At the r2SCAN level, N₂STi₂ [P6₃/mmc] shows a plasma frequency of 0.54 eV, a rms Fermi velocity of 2.37 ×10⁵ m/s, a resistivity times mean free path of 433 ×10⁻¹⁶ Ω m², a lowest plasma frequency of 0.49 eV, a highest plasma frequency of 0.56 eV and a resistivity times mean free path along best axis of 392 ×10⁻¹⁶ Ω m².

At the r²SCAN+rVV10 level, Br₆Cs₂MgPb [Fm3̄m] shows an electron density of states mass of 0.95 m_e, an effective density of conduction states at 300 K of 2.3e+19 per cm³, a distance to the next conduction band of 1.43 eV, a hole mass of 1.5 m_e, a hole density of states mass of 6.2 m_e and an effective density of valence states at 300 K of 3.9e+20 per cm³.

According to r2SCAN, HfNi₁₀Sc [Pmmm] has a formation energy of -0.3 eV/atom.

According to r2SCAN, B₁₀BePa₂ [Pbam] has a field gradient Vzz (Be) of 0.11 ×10²¹ V/m², a field gradient's asymmetry (Be) of 0.09, a quadrupole coupling size (Be) of 0.141 MHz and a highest NQR line (Be) of 0.071 MHz.